Calculated properties

hydroxylated (101) face of α-cristobalite SiO2 with 4.9 OH nm⁻² present as single silanols, band of the antisymmetric Mo-N stretch of N bonded to two C and Mo (mixed with the symmetric N-C stretch of CH3 bonded to N; rock of CH3 bonded to N; one mode per cell) at the reacting site after the step O-Mo(NMe2)3* → O-MoH(NMe2)2* + MeN=CH2 (earlier: Mo(NMe2)4 binds at O-H and loses NMe2 as HNMe2), cell area 1.6 nm² by r2SCAN+rVV10 (remark: the product may have lower forms) → mean length of the stretching bonds 1.901 Å, Cartesian force constant between the bond's two atoms (along the bond) 21.0 eV/Å², share of the named motion in the band 44 %